When Pt4SiGe3 (Pm, no. 6) ((100) in-plane biaxial strain of -0.5%) is calculated with DFT (PBEsol), the volume per atom is 15.8 Å^3/atom. When HfTa2C2Si (P3m1) is calculated with DFT (PBE), the volume per atom is 13.7 Å^3/atom. We ran MACE-MPA-0 (machine-learned potential) on Ba2CuTlO5 (P4/mmm, no. 123) ((001) in-plane biaxial strain of +2%) and found that its total energy per atom referenced to zero strain is 5.771 meV per atom and its average in-plane stress (tensile positive) is 2.764 GPa. We ran DFT (PBE) on wurtzite GaN (P63mc) (-1.5% biaxial strain in the (0001) plane) and found that its out-of-plane strain normal to (0001) is 0.681 %. When GeSi3C3Sn (P3m1) (+1.6% uniaxial strain along [11-20]) is calculated with DFT (LDA), the DOS near E_F (about ±0.2 eV) is 0.123 states/eV per atom. We ran DFT (PBEsol) on In2O3 (C2/m, no. 12) (under biaxial strain of +2% in the (100) plane, other dimensions fixed) (remark: doubtful) and found that its harmonic mean of the directional hole effective masses is 2.385 m_0. When Ni3Cd3AlAs (Pmm2, no. 25) is calculated with DFT (PBE), the theoretical band-gap energy is 0.00 eV. We ran DFT (r2SCAN) on LiLaZrTiO6 (P2/m, no. 10) (remark: doubtful) and found that its harmonic mean of the directional hole effective masses is 1.620 m_0. We ran DFT (PBE) on ScPb2AsO6 (Fm-3m) and found that its volume per atom is 12.7 Å^3/atom. We ran vdW-DF-cx on La2CuAl (P4/mmm, no. 123) (-0.5% strain applied along the [001] axis) and found that its DOS near E_F (about ±0.2 eV) is 0.882 states/eV per atom, its avg. Fermi velocity v_F is 3.235 10⁵ m/s, its total energy per atom referenced to zero strain is 0.086 meV per atom and its uniaxial tensile stress (negative in compression) is -0.184 GPa. When Ti3C2Ge MAX phase is calculated with PET-MAD-S 1.6 (machine-learned potential), the volume per atom is 12.3 Å^3/atom. When Ta4O5S5 (P-1) is calculated with DFT (PBEsol), the volume per atom is 23.3 Å^3/atom. We ran DFT (PBE) on SiPdGe (P4/nmm) and found that its crystallographic density D_x is 6.839 g/cc, its average nearest-neighbor distance is 2.568 angstrom, its a is 3.422 angstrom, its unit-cell edge length c is 8.592 angstrom and its mean distance d_avg of the 12 nearest atoms from the Si site is 2.939 angstrom. When NiZn5O6 (P3m1, no. 156) ((0001) in-plane biaxial strain of +2%) is calculated with DFT (PBEsol), the DOS near E_F (about ±0.4 eV) is 0.168 states/eV per atom, the spin polarization near the Fermi level is -73.18 %, the maximum local spin moment is 1.529 Bohr magnetons, the total energy per atom referenced to zero strain is 4.733 meV per atom and the average in-plane stress (tensile positive) is 3.562 GPa. When SrPbNd4O8 (Amm2, no. 38) ((010) in-plane biaxial strain of +3%) is calculated with hybrid DFT (HSE06), the theoretical band-gap energy is 4.17 eV. We ran DFT (r2SCAN) on Na2GeO3 (Cmc21) (+3% biaxial strain in the (001) plane, other dimensions held) and found that its total energy per atom referenced to zero strain is 11.00 meV per atom and its average in-plane stress (tensile positive) is 4.045 GPa. We ran WC+SOC on ZrNbN2 (P-6m2, no. 187) ((0001) in-plane biaxial strain of +1%) and found that its DOS near E_F (about ±0.2 eV) is 0.418 states/eV per atom and its avg. Fermi velocity v_F is 4.145 10⁵ m/s. We ran DFT (PBE) on HfZr2Se6 (Immm, no. 71) and found that its volume per atom is 23.6 Å^3/atom. We ran RPBE+D3 on Cs2NaI3 (P-3m1, no. 164) and found that its volume per atom is 53.6 Å^3/atom. When Li2FeO3 (Cmc21) (+2% biaxial strain in the (100) plane, other dimensions held) is calculated with LDA+U, the maximum local spin moment is 3.349 Bohr magnetons. When GaAl5As6 (Pm, no. 6) (lattice parameters set to GaAl5P6 values) is calculated with PBE0@PBE, the theoretical smallest direct gap is 2.502 eV. When Y4Bi3Sb (Pm-3m, no. 221) (strained +1.5% in shear between [110] and [001]) is calculated with DFT (PBE), the average nearest-neighbor distance is 3.147 angstrom, the distance from bismuth to the closest atom in its first coordination shell is 3.147 angstrom and the distance from bismuth to the furthest atom in its first coordination sphere is 3.148 angstrom. We ran PET-OMat-S (machine-learned potential) on YFe4Al8 (I4/mmm, no. 139) ((001) in-plane biaxial strain of +0.8%) and found that its total energy per atom referenced to zero strain is 1.767 meV per atom and its average in-plane stress (tensile positive) is 2.389 GPa. When TiWO4 (I-4m2, no. 119) is calculated with DFT (LDA), the DOS near E_F (about ±0.2 eV) is 0.321 states/eV per atom. We ran MACE-MPA-0 (machine-learned potential) on NbTi3O8 (Cmmm) (remark: without LO-TO splitting) and found that its top zone-centre optical mode is 647 cm⁻¹. We ran DFT (PBE) on InSc3O6 (Pm) (remark: doubtful) and found that its harmonic mean of the directional hole effective masses is 1.276 m_0. We ran SevenNet-0 (machine-learned potential) on AlBNAs (R3m, no. 160) (at a pressure of 2 GPa) and found that its volume per atom is 13.1 Å^3/atom. When phenacite-type Ge3N4 (initial space group P63/m) is calculated with HSEsol, the theoretical smallest direct gap is 3.670 eV. When Li2MnF4 (Cmmm, no. 65) ((001) in-plane biaxial strain of +1%) is calculated with PBE+U, the maximum local spin moment is 4.688 Bohr magnetons. We ran PBE+D3(BJ) on W3VS2Se6 (P3m1, no. 156) and found that its crystallographic density D_x is 8.290 g/cc, its average nearest-neighbor distance is 2.479 angstrom, its a is 3.246 angstrom, its unit-cell edge length c is 25.03 angstrom and its mean distance d_avg of the 6 nearest atoms from the V site is 2.471 angstrom. We ran revPBE on Al4P3As (Cm, no. 8) (-3.6% strain along [010], no Poisson relaxation) (remark: doubtful) and found that its CBM effective mass is 0.32 m_0. When RuFe2Co (P4/mmm) is calculated with SCAN, the net magnetic moment μ is 2.18 μB/atom.